DFT results

compound; symmetry; system; theory; E_vac − E_F [eV]
CoPd; C2/m; (100) facet, film thickness 17.4 Å; DFT-PBE; 4.88